Within HSE06, a (10-11) slab of As1 Li1 Sn1 (space group R-3m) (14.4 Å thick layer) (remark: doubtful: it includes the strain energy of another functional's geometry) is found to have a surface energy γ of 0.3 J/m^2. The (11-20) surface of TaNbN2 (space group P-6m2) (4.4 Å film) was studied in vdW-DF-cx (remark: doubtful: it includes the strain energy of another functional's geometry), where its surface energy γ equals 3.7 J/m^2. The (100) surface of LaPtGe3 (space group I4mm) (9.0 Å film) was studied in WC (remark: doubtful: it includes the strain energy of another functional's geometry), where its surface energy γ equals 0.9 J/m^2. A (101) slab of HfGeO4 (hafnium germanate) (space group I4_1/a) (13.2 Å thick layer) was studied in r2SCAN+rVV10, where its surface energy γ equals 2.1 J/m^2. A (111) slab of B1 Ir6 Sc2 (space group Fm-3m) (18.4 Å thick layer) was studied in PET-OMAD-S (machine-learned potential), where its surface energy γ equals 2.4 J/m^2. A (110) slab of Sn1 Te3 (space group P4/mmm) (18.9 Å thick layer) was studied in r2SCAN+rVV10 (remark: doubtful: it includes the strain energy of another functional's geometry), where its surface energy γ equals 0.3 J/m^2. Within BEEF-vdW, a (010) slab of gersdorffite-Pca21 (nickel arsenic sulfide) (16.8 Å thick layer) (remark: doubtful: it includes the strain energy of another functional's geometry) is found to have a surface energy γ of 0.6 J/m^2. A (110) slab of Cs2 F6 Ir1 K1 (space group Fm-3m) (12.8 Å thick layer) was studied in optPBE-vdW (remark: doubtful: it includes the strain energy of another functional's geometry), where its surface energy γ equals 0.5 J/m^2. The (100) surface of Mg2SnSiP4 (space group I-4) (5.8 Å film) was studied in r2SCAN, where its surface energy γ equals 0.8 J/m^2. Within PBEsol, a (110) slab of Hf1 N5 Nb1 Zr3 (space group I4mm) (9.0 Å thick layer) (remark: doubtful: the cells may differ in a second way, such as a distortion that only some of them made, so their differences needn't come from the stated change) is found to have a surface energy γ of 1.6 J/m^2. The (001) surface of TiTa5 (space group P21/m) (16.0 Å film) was studied in PBEsol, where its surface energy γ equals 2.9 J/m^2. Within LDA, a (10-11) slab of β-polonium (13.1 Å thick layer) (remark: doubtful) is found to have a surface energy γ of 0.3 J/m^2. Within HSE06, a (010) slab of Bi3 P1 S3 (space group P2_1/m) (8.1 Å thick layer) (remark: doubtful: it includes the strain energy of another functional's geometry) is found to have a surface energy γ of 0.2 J/m^2. Within PBEsol, a (11-20) slab of C1 Hf1 Sb1 Zr1 (space group P-3m1) (6.8 Å thick layer) is found to have a surface energy γ of 1.9 J/m^2. A (010) slab of Ag1 Ni3 Sb1 Sn2 (space group Cm) (8.2 Å thick layer) was studied in MACE-MPA-0 (machine-learned potential), where its surface energy γ equals 0.8 J/m^2. A (100) slab of Ac1 Na1 Pb2 S4 (space group I4/mmm) (11.8 Å thick layer) was studied in PET-OMat-S (machine-learned potential), where its surface energy γ equals 0.2 J/m^2.